| Formula | Symmetry | Method | Result |
|---|---|---|---|
| tetragonal BaMg$_{4}$Ag$_{2}$ | P4$_{2}$/mnm | r²SCAN | interband contribution to ε$_{2}$ at 3 eV 5.5; interband contribution to ε$_{2}$ at 5 eV 2.0 |
| orthorhombic Ba$_{2}$Au$_{3}$Al | Pmm2 | r²SCAN | interband contribution to ε$_{2}$ at 0.5 eV 69; interband contribution to ε$_{2}$ at 0.75 eV 37; interband contribution to ε$_{2}$ at 1 eV 24; interband contribution to ε$_{2}$ at 1.25 eV 22; interband contribution to ε$_{2}$ at 1.5 eV 15; interband contribution to ε$_{2}$ at 2 eV 9.1 |